anatase-phase TiO2 in which 1 N and 1 F replace O atoms in a cell of 16 formula units, lowest-energy ordering found, stress-free Pmm2 structure; DD-PBE0 on r2SCAN+rVV10 geometries (remark: not checked against measurements); calculated band gap: 3.09 eV
amorphous HfO2 between Ti3AlC(001) electrodes, Ti atom (bonded to 1 C at 2.06 Å, 1 O at 2.42 Å, 2 Al at 2.65 to 2.85 Å and 1 Hf at 2.84 Å; in the electrode's outer plane) in a stack; LAK ΔSCF on r2SCAN geometries (remark: atoms' shifts narrowly missed their lab check; one small model of the interface; the stack's own moments are left out); Ti 2p3/2 core-level binding energy referenced to EF and calibrated against one experimental peak: 453.90 eV; Ti 2p chemical shift from the mean binding energy in the electrode interior: -0.27 eV
amorphous In-Ga-Zn-O (In:Ga:Zn = 4:1:1), O atom (bonded to 2 In and 1 Ga at 1.85 to 2.25 Å), quenched sample no. 3, free of defects; r2SCAN with semicore states (remark: such values missed their lab check; a learned potential made the glass); ¹⁷O quadrupolar coupling constant C_Q: 5.63 MHz
tetragonal P42/nmc phase of HfO2 with Al (12.5% of cation sites) and Ge (6.25% of cation sites), charge-balanced by vacancies on 3.12% of the O sublattice, zero pressure, one Hf26Al4Ge2O62 SQS; r2SCAN+rVV10 (remark: not checked against measurements; the tetragonal cell is distorted, and is tetragonal only on average); bulk modulus K (VRH): 198 GPa; arithmetic mean of the Voigt and Reuss shear moduli: 74 GPa
TiCl4/GaN(10-10) with Ga–F capping on every top Ga and N–H capping on every top N, coverage 1.01 per nm², reacted: split into TiFCl3 (with F from the surface, on F) and Cl (on Ga), 1 Ti-Cl bond opened; rev-vdW-DF2//r2SCAN+rVV10 (remark: not checked against measurements; other products may be lower); ΔE_ads, reactive, from the gas phase (exothermic < 0): -1.36 eV
amorphous In-Ga-Zn-O (In:Ga:Zn = 5:1:6), O atom (bonded to 2 In and 2 Zn; 2.87 Å from the defect) at interstitial H (charge -1; as H on metal; nearest metals In at 1.8 Å, Zn at 2.2 Å, Zn at 2.5 Å, Zn at 3.2 Å and In at 3.3 Å); LAK on r2SCAN geometries (remark: such values missed their lab check; a learned potential made the glass; usually not the lowest form at this charge; the sign means little, as η is near 1); ¹⁷O quadrupolar coupling constant C_Q: 2.89 MHz
RuAl (Pm-3m, #221), bound C–vacancy pair, with the vacancy on the Al site,, 4 Ru and 1 Al around C, counting Al vacancy formation relative to pure Al, C supplied by CH4 with loss of H2; r2SCAN+rVV10 on rescaled r2SCAN geometries (remark: not checked against measurements); energy of solution ΔE_sol (ZPE not included): 5.22 eV; solution energy with zero-point vibrational energy (ZPVE) evaluated at the r2SCAN level: 4.65 eV
amorphous Si3N4 with 4.3×10¹⁴ cm⁻² NH2 and 4.3×10¹⁴ cm⁻² NH, reaction N-H* + SiH3(NSi2H6) → N-SiH3* + disilazane, surface cell area 1.16 nm²; r2SCAN+rVV10 (remark: its edge-sharing tetrahedra may be unusually reactive; one patch of a glass that a learned potential made; the slab has a lower form); final-state (FS) bond length of the new Si–N bond: 1.70 Å
vitreous MgAl2O4, reaction Al-O + H2O → Al-OH + H-O of one molecule with one Al-O bond, at one 1.75 Å bond selected for low product energy, attacked Al coordinated by 4 O, leaving O by 2 Al and 1 Mg, its other bonds at 96° and 132° to the breaking bond; r2SCAN+rVV10 (remark: this method missed its lab check on reaction energies; a learned potential made the glass; other bonds change too; the search is unsure in glasses with a metal; the molecule falls apart with no barrier; the attacked bond doesn't fully break; includes a lasting rearrangement of the glass); ΔrE relative to the infinitely separated molecule and glass, negative if exoergic: -1.25 eV
HI on Si-terminated h-MoSi2(10-11); rev-vdW-DF2 (remark: some starts fell apart, so it may be short-lived); change in zero-point vibrational energy (ZPVE) upon adsorption: 0.01 eV; q_Bader(ads): -0.11 e; ΔWF on adsorption, 1.07 nm² per adsorbate: 0.21 eV; highest adsorbate normal-mode frequency (harmonic approximation): 1601 cm-1
(111) face of silicon with one hydrogen atom chemisorbed on each outermost atom, band of the Si-H stretch of SiH bonded to three Si (the higher in wavenumber of 2 such; 3 modes per cell) at the reacting site after the step Si-H* + SiMe3(NMe2) → Si-SiMe3* + HNMe2, 1.2 nm² surface cell; rev-vdW-DF2 (remark: the product may have lower forms); intensity-weighted ⟨ν̃_harm⟩: 2103 cm-1
3C-SiC, interstitial As diffusion, path: the lowest for long-range travel, charge +1; DFT (PBEsol) (remark: a change of spin could lower the barrier; a rival form or path lies close; not checked against measurements); ΔVm (> 0 if the migration barrier rises under compression): -5.9 Å³; strain derivative of the migration barrier for biaxial strain in the (001) plane (tensile positive), minimum over orientations: 59 meV/%; strain derivative of the migration barrier for biaxial strain in the (001) plane (tensile positive), maximum over orientations: 153 meV/%; smallest signed change in migration barrier per unit tensile strain over all orientations, uniaxial stress along [110]: -36 meV/%; maximum strain derivative of the migration barrier over orientations, uniaxial stress along [110] (tensile strain positive): 152 meV/%